r²SCAN run on monoclinic NiRu2Pt8 (space group No. 12) finished: nickel 3d density of states at the Fermi energy per eV per nickel atom = 0.94, ruthenium 4d density of states at the Fermi energy per eV per ruthenium atom = 1.66, platinum 5d density of states at the Fermi energy per eV per platinum atom = 0.96
r²SCAN run on rhombohedral Mn3Ni3Sn2 (space group No. 160) finished: manganese 3d density of states at the Fermi energy per eV per manganese atom = 0.42, nickel 3d density of states at the Fermi energy per eV per nickel atom = 0.46, tin 5s density of states at the Fermi energy per eV per tin atom = 0.034, tin 5p density of states at the Fermi energy per eV per tin atom = 0.29